- NbCuTlRbOTe3 [#14]: r2SCAN meta-GGA magnetic moment per atom 0.00 μ_B/atom
- Mg2Ac2O5 [#46]: r2SCAN+U crystallographic density Dx 7.40 g/cm3, ΔE vs. competing phases 58 meV/atom
- Hg2Ni2O7 [Fd-3m]: r2SCAN meta-GGA volume 10.7 Å^3/atom
- Au8Pt7Ba3 [#65], neutral Pt vacancy defect, in the platinum-rich limit: r2SCAN meta-GGA formation enthalpy 1.06 eV
- Ruddlesden–Popper Ti3Sr4O10: HSE06 (on a learned potential's structures, which DFT didn't relax again where its forces were small, with any size correction from that potential's own relaxations, and in HSE06's lattice) HSE06 migration barrier of interstitial Cu along the lowest-energy path 0.15 eV
- PtGe3O8 [#113]: r2SCAN meta-GGA calculated energy gap 2.01 eV
- ordered Rb0.25K0.75Te [#25]: r2SCAN+rVV10 magnetic moment per atom 0.00 μ_B/atom
- CaAl2O4 (monocalcium aluminate) [#11]: r2SCAN+U ΔSCF Stokes shift energy of trivalent cerium 0.34 eV
- La2SrO4 [#62]: HSE06 hybrid DFT calculated energy gap 4.70 eV
- NiFe4Te4 [I4/m]: r2SCAN meta-GGA max. atomic moment 3.01 Bohr magnetons, magnetization 0.00 T, Fermi-level spin polarization magnitude 0.00 %, energy by which FM order is favored over the best competing order -88 meV per magnetic atom
- MoTeO6 [#7]: r2SCAN meta-GGA modulus of elasticity in shear 87 GPa, Young's modulus E 194 GPa
- NbBiRbCs4O3 [#14]: r2SCAN+rVV10 calculated energy gap 0.07 eV
- AgAlF6 [R-3]: r2SCAN+rVV10 magnetic moment per atom 0.25 μ_B/atom
- YMnWO6 [Pna21]: r2SCAN meta-GGA formation energy -2.77 eV per atom
- TlInS2-II [R-3m]: r2SCAN+rVV10 modulus of elasticity in shear 27 GPa, Young's modulus E 70 GPa
- Sb2Po3 [#12]: r2SCAN+D4 formation energy -0.04 eV per atom